Computed values

Formula	Case	Functional	Remark	Initial-state In 1s binding energy relative to the average for indium in the defect-free film [eV]	Initial-state In 1s core-level binding energy shift relative to the same atom in the defect-free structure [eV]
amorphous In-Ga oxide (In:Ga = 3:1)	In atom (bonded to 5 O; 3.42 Å from the defect) at an O vacancy holding one H (charge -1; as H on metal; the missing O was bonded to 4 In; nearest metals In at 2.0 Å, In at 2.3 Å, In at 2.3 Å, In at 2.3 Å and In at 3.6 Å)	r2SCAN	not checked against measurements; a learned potential made the glass; it may ionize in a larger cell; metals trap two of the electrons, and in HSE06 such forms are almost never as stable as charge +1; without the cell's charged background, about 0.2 eV higher per unit of positive charge; with the core hole its sign may differ	0.31	-0.08
amorphous In-Zn oxide (In:Zn = 2:1)	In atom (bonded to 5 O; 3.98 Å from the defect) at an O vacancy with one H 3.7 Å away (charge -1; as H on metal; the missing O was bonded to 1 In and 2 Zn; the metals nearest to the vacant site are Zn at 1.7 Å, In at 1.8 Å, Zn at 1.8 Å, Zn at 3.0 Å and In at 3.4 Å)	r2SCAN	not checked against measurements; a learned potential made the glass; it may ionize in a larger cell; metals trap two of the electrons, and in HSE06 such forms are almost never as stable as charge +1; without the cell's charged background, about 0.2 eV higher per unit of positive charge; with the core hole its sign may differ	-0.47	0.03